Compound	Symmetry	Method	Average volume per atom [A^3/atom]
H4 Mg2 Pd1	I4/mmm, tetragonal	DFT (PBEsol)	8.9